{"compound": "Ibam SiSe2(100) on P63/mmc WSe2(0001)", "method": "r2SCAN+rVV10 with HSE06 band edges", "E_v(SiSe2) - E_v(WSe2) [eV]": -1.11, "E_c(SiSe2) - E_c(WSe2) [eV]": 0.13}
{"compound": "tetragonal ZnSnAs2(101) covered by tetragonal CdSnP2(101), fit 3", "method": "HSE", "remark": "not checked against measurements", "E_v(CdSnP2) - E_v(ZnSnAs2) [eV]": -0.42, "E_c(CdSnP2) - E_c(ZnSnAs2) [eV]": 0.12}
{"compound": "P-4m2 HgCdTe2(112) [zincblende (110)] on Amm2 La4O4Se3(110)", "method": "r2SCAN+rVV10 with HSE06 band edges", "E_v(HgCdTe2) - E_v(La4O4Se3) [eV]": 0.52, "E_c(HgCdTe2) - E_c(La4O4Se3) [eV]": -1.27}
{"compound": "tetragonal AgGaS2(110) covered by antifluorite Mg2Si(111)", "method": "r2SCAN+rVV10 with HSE06 band edges", "E_v(Mg2Si) - E_v(AgGaS2) [eV]": 1.05, "E_c(Mg2Si) - E_c(AgGaS2) [eV]": -0.69}
{"compound": "P21/c NdSe2(100) on P4mm BaTiO3(100)", "method": "r2SCAN+rVV10 with HSE06 band edges", "remark": "4f levels left out", "E_v(NdSe2) - E_v(BaTiO3) [eV]": 1.30, "E_c(NdSe2) - E_c(BaTiO3) [eV]": -1.54}
{"compound": "tetragonal AgAlSe2(101) covered by chalcopyrite MgGeP2(101), fit 4", "method": "r2SCAN+rVV10 with HSE06 band edges", "remark": "this method missed its lab check", "E_v(MgGeP2) - E_v(AgAlSe2) [eV]": 0.05, "E_c(MgGeP2) - E_c(AgAlSe2) [eV]": -0.18}
{"compound": "monoclinic Sb2AsS2(20-1) covered by tetragonal ZrO2(001)", "method": "r2SCAN+rVV10 with HSE06 band edges", "E_v(ZrO2) - E_v(Sb2AsS2) [eV]": -4.15, "E_c(ZrO2) - E_c(Sb2AsS2) [eV]": 0.93}
{"compound": "tetragonal SnO2(110) covered by rhombohedral SrNiF6(10-10)", "method": "r2SCAN+rVV10 with HSE06 band edges", "E_v(SrNiF6) - E_v(SnO2) [eV]": -2.36, "E_c(SrNiF6) - E_c(SnO2) [eV]": -1.38}
{"compound": "P4/nmm LaOF(100) on I-42d ZnSnP2(110)", "method": "r2SCAN+rVV10 with HSE06 band edges", "E_v(LaOF) - E_v(ZnSnP2) [eV]": -2.95, "E_c(LaOF) - E_c(ZnSnP2) [eV]": 1.73}
{"compound": "cubic CaSe(100) covered by orthorhombic InI(010)", "method": "r2SCAN+rVV10 with HSE06 band edges", "E_v(InI) - E_v(CaSe) [eV]": 0.58, "E_c(InI) - E_c(CaSe) [eV]": -0.85}
{"compound": "orthorhombic GeSe(001) covered by cubic Cu3VS4(110)", "method": "r2SCAN+rVV10 with HSE06 band edges", "E_v(Cu3VS4) - E_v(GeSe) [eV]": -0.34, "E_c(Cu3VS4) - E_c(GeSe) [eV]": 0.33}
{"compound": "Pca21 HfO2(100) on Pnma CaMnO3(010)", "method": "r2SCAN+rVV10 with HSE06 band edges", "E_v(HfO2) - E_v(CaMnO3) [eV]": -1.46, "E_c(HfO2) - E_c(CaMnO3) [eV]": 2.67}
{"compound": "cubic PbTe(100) covered by tetragonal HgCdTe2(001) [zincblende (100)]", "method": "r2SCAN+rVV10 with HSE06 band edges", "E_v(HgCdTe2) - E_v(PbTe) [eV]": -0.40}
{"compound": "hexagonal CdSe(10-10) covered by rhombohedral MoS2(0001)", "method": "r2SCAN+rVV10 with HSE06 band edges", "E_v(MoS2) - E_v(CdSe) [eV]": 0.39, "E_c(MoS2) - E_c(CdSe) [eV]": 0.34}
{"compound": "cubic Rb2Se(110) covered by orthorhombic Bi2TeO5(100)", "method": "r2SCAN+rVV10 with HSE06 band edges", "E_v(Bi2TeO5) - E_v(Rb2Se) [eV]": -1.20, "E_c(Bi2TeO5) - E_c(Rb2Se) [eV]": -0.74}
{"compound": "cubic CoCr2O4(100) covered by cubic GeTe(100)", "method": "r2SCAN+rVV10 with HSE06 band edges", "E_v(GeTe) - E_v(CoCr2O4) [eV]": 2.04, "E_c(GeTe) - E_c(CoCr2O4) [eV]": -1.53}
{"compound": "orthorhombic LaInO3(001) covered by spinel ZnRh2O4(110)", "method": "r2SCAN+rVV10 with HSE06 band edges", "E_v(ZnRh2O4) - E_v(LaInO3) [eV]": 1.10, "E_c(ZnRh2O4) - E_c(LaInO3) [eV]": -0.31}
{"compound": "trigonal La2O3(0001) covered by orthorhombic InS(010)", "method": "r2SCAN+rVV10 with HSE06 band edges", "E_v(InS) - E_v(La2O3) [eV]": 0.92, "E_c(InS) - E_c(La2O3) [eV]": -2.46}
{"compound": "C2/c Ta2O5(100) on Cmc21 BaZnF4(110)", "method": "r2SCAN+rVV10 with HSE06 band edges", "E_v(Ta2O5) - E_v(BaZnF4) [eV]": 0.69, "E_c(Ta2O5) - E_c(BaZnF4) [eV]": -1.79}
{"compound": "P4/nmm BaZrN2(001) on R-3m GaGeTe(0001)", "method": "r2SCAN+rVV10 with HSE06 band edges", "E_v(BaZrN2) - E_v(GaGeTe) [eV]": 0.23, "E_c(BaZrN2) - E_c(GaGeTe) [eV]": 1.41}
{"compound": "cubic GaSb(110) covered by monoclinic Al2O3(100)", "method": "r2SCAN+rVV10 with HSE06 band edges", "E_v(Al2O3) - E_v(GaSb) [eV]": -3.42, "E_c(Al2O3) - E_c(GaSb) [eV]": 2.60}
{"compound": "tetragonal CdSiAs2(110) covered by zinc-blende BeTe(110), fit 3", "method": "r2SCAN+rVV10", "remark": "this method missed its lab check", "E_v(BeTe) - E_v(CdSiAs2) [eV]": -0.06, "E_c(BeTe) - E_c(CdSiAs2) [eV]": 0.86}
{"compound": "tetragonal AlInAs2(100) [zincblende (110)] covered by cubic CdS(110)", "method": "r2SCAN+rVV10", "remark": "not checked against measurements", "E_v(CdS) - E_v(AlInAs2) [eV]": -1.21, "E_c(CdS) - E_c(AlInAs2) [eV]": -0.83}
{"compound": "monoclinic HfS3(001) covered by orthorhombic YF3(010)", "method": "r2SCAN+rVV10 with HSE06 band edges", "E_v(YF3) - E_v(HfS3) [eV]": -3.96, "E_c(YF3) - E_c(HfS3) [eV]": 4.41}
{"compound": "orthorhombic Sr3As4(010) covered by cubic ZnSe(110)", "method": "r2SCAN+rVV10 with HSE06 band edges", "E_v(ZnSe) - E_v(Sr3As4) [eV]": -1.11, "E_c(ZnSe) - E_c(Sr3As4) [eV]": 0.10}
{"compound": "hexagonal LaSeF(0001) covered by hexagonal ZnS(10-10) [4H polytype]", "method": "r2SCAN+rVV10 with HSE06 band edges", "E_v(ZnS) - E_v(LaSeF) [eV]": -1.67, "E_c(ZnS) - E_c(LaSeF) [eV]": -0.68}
{"compound": "tetragonal InGaP2(112) [zincblende (110)] covered by cubic GaAs(110), fit 2", "method": "r2SCAN+rVV10", "remark": "not checked against measurements", "E_v(GaAs) - E_v(InGaP2) [eV]": 0.33, "E_c(GaAs) - E_c(InGaP2) [eV]": -0.13, "expt.": "the interface of Ga0.5In0.5P with GaAs: conduction band offset 0.221 eV (Ga0.5In0.5P's edge is the higher, film, lattice-matched, from well depth fitted to low-temperature absorption spectrum, infrared intersubband absorption); the interface of GaAs with In0.5Ga0.5P: valence band offset 0.29 eV (GaAs's edge is the higher)"}
{"compound": "orthorhombic SrZnO2(001) covered by rhombohedral RbLuS2(0001)", "method": "r2SCAN+rVV10 with HSE06 band edges", "E_v(RbLuS2) - E_v(SrZnO2) [eV]": 3.30, "E_c(RbLuS2) - E_c(SrZnO2) [eV]": 2.68}
{"compound": "cubic BaZrO3(100) covered by TiO2(100) (P42/mnm)", "method": "r2SCAN+rVV10 with HSE06 band edges", "E_v(TiO2) - E_v(BaZrO3) [eV]": -0.39, "E_c(TiO2) - E_c(BaZrO3) [eV]": -1.69}
{"compound": "P4/nmm BaZrN2(001) on F-43m TaRuSb(110)", "method": "r2SCAN+rVV10 with HSE06 band edges", "E_v(BaZrN2) - E_v(TaRuSb) [eV]": -1.82, "E_c(BaZrN2) - E_c(TaRuSb) [eV]": -1.08}
{"compound": "cubic BAs(110) covered by cubic CsCl(110)", "method": "r2SCAN+rVV10 with HSE06 band edges", "E_v(CsCl) - E_v(BAs) [eV]": -1.55, "E_c(CsCl) - E_c(BAs) [eV]": 3.28}
{"compound": "orthorhombic K2PtS2(011) covered by cubic ZnS(110)", "method": "r2SCAN+rVV10 with HSE06 band edges", "E_v(ZnS) - E_v(K2PtS2) [eV]": -1.33, "E_c(ZnS) - E_c(K2PtS2) [eV]": -0.33}